Within scalar-relativistic MP2, a pair of neutral Co and Zn atoms in vacuum (lowest electronic state found, relative to the separated-atom limit) (remark: not checked against measurements) is found to have an energy relative to the separated atoms at R = 2.2 Å of -0.213 eV.